Calculated properties

## hexagonal RhBe3 in P63/mmc
r²SCAN results
formation enthalpy: -0.46 eV per atom

## orthorhombic MgVSiO4 in Cmcm
r2SCAN+U results
largest atomic magnetic moment: 2.26 Bohr magnetons
saturation magnetic polarisation Js: 0.00 T
E(lowest non-FM order) − E(FM): -81 meV per magnetic atom

## monoclinic NaYCl4 in P2/c
r2SCANh results
formation enthalpy: -2.48 eV per atom

## LuSbO4 in C2/c
r2SCAN+rVV10 results
volume: 11.8 A^3/atom